DFT results

Crystal, Space group, Functional, Remark, ΔE_mix vs. Imma ZrCuAl and Imma ZrPdAl [meV atom⁻¹]
Zr4Cu3PdAl4, P2/m, PBEsol, "doubtful: the cells may be in different spin or electronic states, so their differences needn't come from the stated change", 0.848